Simulation summary

According to LDA, rhombohedral HfCrC₂ (space group R3̄m) (remark: doubtful) has a N(E) within ~0.2 eV of E_F of 0.555 states/eV per atom and an avg. Fermi velocity v_F of 2.412 10⁵ m/s.
At the GGA-PBE level, a two-dimensional crystal of ordered W₀.₅Mo₀.₅S₂ (strained +1% along both in-plane axes) (remark: without LO-TO splitting) shows a highest optical phonon frequency at Γ of 442 cm⁻¹.
At the PBE+U level, orthorhombic CrCsGeO₄ (space group Pna2₁) shows an a-axis lattice constant of 9.411 angstrom, a b-axis length of 9.564 angstrom and a unit-cell edge length c of 5.831 angstrom.
According to GGA-PBE, a sheet of WMoTe4 has an ionization potential of 4.80 eV.
According to GGA-PBE, wurtzite CuCl (space group P6₃mc) (uniaxial strain ε = -2% along [112̄0]) has a unit-cell edge length c of 6.355 angstrom, a crystallographic density D_x of 4.136 g/cm^3, an average nearest-neighbor distance ⟨d_NN⟩ of 2.324 angstrom, a shortest Cu–X distance (X in the first shell) of 2.324 angstrom, a distance from copper to the furthest atom in its first coordination sphere of 2.359 angstrom and a mean lateral strain ε_lat of 0.750 %. In the lab, unstrained CuCl (P63mc) shows a = 3.91, c = 6.42 Å (high-temperature form, above 412 C). In the lab, unstrained CuCl (phase not stated) shows a density of 4.14 g/cm³ (cubic crystals).
At the LDA level, rhombohedral ZnSiN₂ (space group R3m) shows a calculated minimum direct band gap of 0.801 eV.
At the GGA-PBEsol level, trigonal Mo₃WZr₂N₆ (space group P3m1) ((112̄0) in-plane biaxial strain of +2%) shows a N(E) within ~0.4 eV of E_F of 0.379 states/eV per atom, an energy difference ΔE with respect to the unstrained lattice of 17.38 meV/atom and an avg. in-plane stress (+ = tension) of 13.18 GPa.
According to GGA-PBEsol, tetragonal Fe₂LaSrO₆ (space group P4/mmm) (ε = +2% along [001], all other strain components zero) has a net spin moment of 0.64 μB/atom.
According to GGA-PBE, monoclinic ordered TiSi₀.₇₅Ge₀.₂₅ (space group P2/m) (uniaxial strain ε = -1.5% along [100]) has a calculated energy band gap of 0.00 eV.
According to PBE+D3(BJ), rhombohedral WTiLi₂F₁₂ (space group R3̄m) ((0001) in-plane biaxial strain of +3%) has an a-axis lattice constant of 5.904 angstrom, a unit-cell edge length c of 26.27 angstrom, a crystallographic density D_x of 2.975 g/cm^3, an average nearest-neighbor distance ⟨d_NN⟩ of 1.863 angstrom, a shortest F–X distance (X in the first shell) of 1.858 angstrom and a distance from fluorine to the furthest atom in its first coordination sphere of 1.895 angstrom.
At the PBE+D3(BJ) level, trigonal GaInSSe (space group P3m1) ((0001) in-plane biaxial strain of +3%) shows an energy difference ΔE with respect to the unstrained lattice of 12.38 meV/atom and an avg. in-plane stress (+ = tension) of 2.598 GPa.
According to rSCAN, Sn3GeO8 (space group P2) (+2% uniaxial strain along [010], other dimensions held) has an effective mass of electrons of 0.20 m_e.
At the PBE+D3(BJ) level, VSnSe4 (space group P-3m1) (no spin) shows a N(E) within ~0.4 eV of E_F of 0.617 states/eV per atom and an energy difference E − E_FM (reference initialized as FM) of 152.7 meV per V atom.
At the GGA-PBE level, trigonal ScInO₃ (space group P3m1) shows a volume of 12.1 A^3/atom.
At the PET-OMat-S (machine-learned potential) level, monoclinic Sn₂Ag₃Ni₃ (space group Pm) (+3.6% (001) biaxial strain, out-of-plane dimension fixed) shows an energy difference ΔE with respect to the unstrained lattice of 25.05 meV/atom and an avg. in-plane stress (+ = tension) of 6.143 GPa.
According to SevenNet-l3i5 (machine-learned potential), BaTiO3 (space group Amm2) has a total-energy difference E − E_P4mm of -3.20 meV/atom.